DFT results

Crystal  Symmetry  Case  Method  Cell volume per atom [A^3/atom]
Au9Pt2Ni  C2/m  -  PBEsol  16
InZnScLu  I4/mmm  +1.5% equibiaxial strain in (110)  r²SCAN+SOC  22
PtNb2  I4/mcm  -0.8% equibiaxial strain in (001)  r²SCAN+SOC  17
YAu2Si2  I4/mmm  -  PBEsol  18
BaTi2As2O  P4/mmm  -  HSE06  20
ordered HgGeP1.5As0.5  C2  -  N12  23
GaRuZn  Cmcm  -  WC  14
Al2CuAgS2Te2  C2  -  PBEsol  23